Simulation summary

We ran HSE06 on a Si vacancy near the interface of pseudomorphic Si0.5Ge0.5 on Si(001) (site with 4 bonded Si neighbours, 7.5 Å into Si from interface 1) (remark: one site in one model; this method missed its lab check) and found that its ε_vert(0→-1) − E_VBM(Si0.5Ge0.5) is 0.45 eV, its energy gained by relaxing the defect in charge state -1 from the geometry of charge state 0 is 0.23 eV, its ε_vert(-1→0) − E_VBM(Si0.5Ge0.5) is 0.07 eV, its energy gained by relaxing the defect in charge state 0 from the geometry of charge state -1 is 0.15 eV and its mass-weighted displacement ΔQ between charge states 0 and -1 is 3.6 amu^½ Å.